## wurtzite gallium nitride (space group #186), aluminum dopant on a gallium site complexed with a zinc dopant on a gallium site, charge 0, spin 1/2, about C1 symmetry, nucleus: Ga with 4 N at 1.95 Å, 5.04 Å from the atom with the most spin
DD-PBE0 on HSE06 geometries results
remark: the isotropic part lacks core polarization
isotropic hyperfine parameter a(⁶⁹Ga): -18.1 MHz
⁶⁹Ga anisotropic hyperfine parameter b (A∥ = a + 2b): 2.99 MHz

## zinc-blende gallium arsenide, cobalt interstitial defect, charge +1, spin 1, about Td symmetry, nucleus: Ga with 4 As at 2.45 to 2.46 Å, 8.39 Å from the atom with the most spin, mean of 24 alike
r²SCAN on HSE06 geometries results
remark: the isotropic part lacks core polarization; in a test radical the isotropic part was over 25% off the all-electron value
isotropic hyperfine parameter a(⁶⁹Ga): 1.28 MHz
⁶⁹Ga anisotropic hyperfine parameter b (A∥ = a + 2b): 0.10 MHz

## beta-gallium oxide, potassium dopant on a gallium site, charge -1, spin 1/2, on the Ga site with 6 O at a mean 2.00 Å, about C1 symmetry, nucleus: Ga with 6 O at 1.93 to 2.08 Å, 3.26 Å from the atom with the most spin
r²SCAN on HSE06 geometries results
remark: this charge is never the stable one; the isotropic part lacks core polarization; in a test radical the isotropic part was over 25% off the all-electron value
isotropic hyperfine parameter a(⁶⁹Ga): -17.1 MHz
⁶⁹Ga anisotropic hyperfine parameter b (A∥ = a + 2b): 0.38 MHz

## zinc-blende gallium phosphide, nitrogen dopant on a phosphorus site complexed with a sulfur dopant on a phosphorus site, charge 0, spin 1/2, about Cs symmetry, nucleus: Ga with 1 N at 2.03 Å and 3 P at 2.39 to 2.42 Å, 3.28 Å from the atom with the most spin, mean of 2 alike
HSE06 results
remark: this charge is never the stable one; rough, as it's sensitive to the k-mesh; the isotropic part lacks core polarization
isotropic hyperfine parameter a(⁶⁹Ga): 109 MHz
⁶⁹Ga anisotropic hyperfine parameter b (A∥ = a + 2b): 4.23 MHz